* Pb3SnSeTe2S (space group Pmm2), +1.6% biaxial strain in the (001) plane: M08-HX (remark: doubtful) calculated smallest direct gap 2.512 eV
* MgCd₄S₃Se₂ (space group R3m): DFT-HSE06 calculated smallest direct gap 1.941 eV
* Ca4Sn2S3O5 (space group Pm): DFT-r2SCAN calculated smallest direct gap 1.229 eV
* Sr₂CdPBi (space group Cmc2₁): LC-ωPBE calculated smallest direct gap 5.104 eV, median energy of the optical transitions 8.172 eV
* NaHg₂GaSe₃S (space group Cm), at the lattice parameters of AgHg₂GaSe₃S: DFT-HSE06 calculated smallest direct gap 1.406 eV
* C₁₂H₆N₂O₂S (space group P2₁/c): r²SCAN+D4 calculated smallest direct gap 2.504 eV
* Bi₂Te₃ (space group C2/m): HSE06+D3(BJ) calculated smallest direct gap 1.035 eV [measured: Bi2Te3 (R-3m): smallest direct gap = 0.18 eV]
* NaAuH₂S₂ (space group Pm): PBE0 calculated smallest direct gap 2.850 eV